When a neutral antimony vacancy defect (5-fold site) in AgTa₂Sb₃ (P4̄m2) (supercell of 24 atoms) is calculated with DFT (r2SCAN), the density of states within about 0.4 eV of the Fermi energy is 0.567 states/eV per atom.

We ran PBEsol+U on a neutral Ti-on-Ir antisite in TiIrO4 (Cmmm) (24-atom cell) and found that its density of states within about 0.4 eV of the Fermi energy is 0.329 states/eV per atom.

We ran DFT (r2SCAN) on a neutral scandium-on-ruthenium antisite defect in ScRu (R3̄m) (32-atom supercell at +2% (111) epitaxial strain) and found that its density of states within about 0.4 eV of the Fermi energy is 0.623 states/eV per atom.

We ran DFT (PBE) on Pb substituting for Sb in La4Sb3 (I-43d) (8.33% Pb) and found that its density of states within about 0.4 eV of the Fermi energy is 0.838 states/eV per atom.

When a gallium-for-aluminum substitution in Nb₂AlC MAX phase (substituted fraction x = 1/8) is calculated with DFT (PBE), the density of states within about 0.4 eV of the Fermi energy is 0.372 states/eV per atom.

When a neutral C-on-Ge antisite (next to 3 C) in Ge3C (R3m) (28-atom cell) is calculated with LAK, the density of states within about 0.4 eV of the Fermi energy is 0.150 states/eV per atom.

We ran DFT (PBE) on a tin-for-gallium substitution in YGa₂ (P6/mmm) (doped with 12.5% tin) and found that its density of states within about 0.4 eV of the Fermi energy is 0.385 states/eV per atom.

We ran optB88-vdW on Mo6InAs (Pm-3) and found that its density of states within about 0.4 eV of the Fermi energy is 0.548 states/eV per atom.

We ran LAK on a neutral gold vacancy defect in AuSb₂ (Pa3̄) (supercell of 24 atoms) and found that its density of states within about 0.4 eV of the Fermi energy is 0.432 states/eV per atom.

When ZrSnSe4 (C2/m) is calculated with r2SCAN+rVV10, the density of states within about 0.4 eV of the Fermi energy is 0.194 states/eV per atom.

When a magnesium-for-silicon substitution (site 1 of 7) in ordered Sn₀.₁₂₅Si₀.₈₇₅ (P3m1) (substituted fraction x = 1/28) is calculated with DFT (PBEsol), the density of states within about 0.4 eV of the Fermi energy is 0.164 states/eV per atom.

When Ba₂CaPbO (P4/mmm) is calculated with revPBE+D3(BJ), the density of states within about 0.4 eV of the Fermi energy is 0.227 states/eV per atom, the shear modulus (VRH average) is 27.99 GPa, the E_Hill is 67.91 GPa and the highest Γ-point phonon frequency of the simulation cell is 271.9 cm⁻¹.